Within r²SCAN, Al at the coincidence interface of Ir(111) with TiN(001) (one solute atom per 1.02 nm², matched at 16:11 surface cells, rotated by 4.3°, TiN strained by 3.6% and 0.3%) (remark: not checked against measurements; an idealized interface, with no sites tried inside the TiN) is found to have a free-surface segregation energy from a substitutional site in bulk Ir (negative if bound) (solute on the Ir fracture surface) of -0.46 eV.
Within r²SCAN, Ti segregated to the Ir(111)/Ru(0001) coherent interface (0.77 nm² of interface per solute atom, supercell with 1:1 surface cells, rotation angle 0°, in-plane strains in Ru of 0.5% and 0.5%) (remark: not checked against measurements; an idealized interface, with no sites tried inside the Ru; the conductor would break within itself first) is found to have a free-surface segregation energy from a substitutional site in bulk Ir (negative if bound) (solute on the Ru fracture surface) of 2.16 eV.